- Sc3SeS3 [#214], single S ↔ Se site swap, charge: 0: r²SCAN energy required to interchange two atoms on nearby lattice sites -0.05 eV
- C14H28Co3N6O20P4 [#2], single N ↔ O site swap, charge: 0: r²SCAN+rVV10 energy required to interchange two atoms on nearby lattice sites 0.80 eV
- stannite Cu2HgSnS4, single Cu ↔ Hg site swap, charge: 0: r²SCAN energy required to interchange two atoms on nearby lattice sites 0.22 eV
- PtS2 [#166], single Pt ↔ S site swap, charge: 0: r²SCAN+rVV10 energy required to interchange two atoms on nearby lattice sites 4.08 eV
- Ca2Ti3O8 [C2/m], Ca and Ti on each other's sites, charge: 0: r²SCAN energy required to interchange two atoms on nearby lattice sites 2.45 eV
- YSc3O6 [#206], single Sc ↔ Y site swap, charge: 0: r²SCAN energy required to interchange two atoms on nearby lattice sites -0.14 eV
- beta-TeO3, single O ↔ Te site swap, charge: 0: r²SCAN (remark: ends as another defect, in which an exchanged atom lies far from the site that it was given) energy required to interchange two atoms on nearby lattice sites 9.40 eV
- Ca2Ir2Si [C2/c], Ir and Si on each other's sites, charge: 0: r²SCAN energy required to interchange two atoms on nearby lattice sites 2.38 eV
- Bi8Se9 [#166], single Bi ↔ Se site swap, charge: 0: r²SCAN+rVV10 energy required to interchange two atoms on nearby lattice sites 0.19 eV
- A15 Ti3Pt, single Pt ↔ Ti site swap, charge: 0: r²SCAN energy required to interchange two atoms on nearby lattice sites 1.60 eV
- alpha-Zr2N2S, single N ↔ S site swap, charge: 0: r²SCAN energy required to interchange two atoms on nearby lattice sites 4.95 eV
- wurtz-stannite Cu2MgSiS4, single Cu ↔ Mg site swap, charge: 0: r²SCAN energy required to interchange two atoms on nearby lattice sites 0.35 eV